With r2SCAN+rVV10, we obtain for La2NiSb [Pnma, orthorhombic] a resistivity times mean free path along worst axis of 213 ×10⁻¹⁶ Ω m². With DFT (r2SCAN), we obtain for Ba2CaPt2 [P4/mbm, tetragonal] a resistivity times mean free path along worst axis of 119 ×10⁻¹⁶ Ω m².